First-principles data

With DFT (r2SCAN), we obtain for La3RhGa3Ge2 (P-62m) an unscreened free-carrier plasma energy ħω_p of 2.67 eV, a minimum Drude plasma frequency over polarization directions of 2.26 eV, a lowest plasmon energy of 13.83 eV, a solar absorptivity of the opaque material of 47 %, a visible transmittance T_vis at a film thickness of 10 nm of 18 % and a width of the energy range where the principal components of Re ε differ in sign of 0.00 eV.